First-principles data

Task: estimate the MACE-MPA-0 (machine-learned potential) result for MoAg2Cu in I4/mmm, No. 139.
Answer: polycrystalline shear modulus in the Voigt-Reuss-Hill approximation 38.22 GPa, E_VRH 104.5 GPa, C11 155.9 GPa, C12 128.9 GPa, C13 114.3 GPa and C33 151.2 GPa

Task: estimate the DFT (PBEsol) result for ScRhAu2 in I4/mmm.
Answer: bulk resistivity at room temperature 14 micro-ohm cm

Q: What does MS2 give for MgSc2Se in R-3m?
A: The volume is 23 Å³ per atom.

Task: estimate the DFT (PBEsol) result for DyWO4 in Cmmm, No. 65.
Answer: net spin moment 0.7 μ_B/atom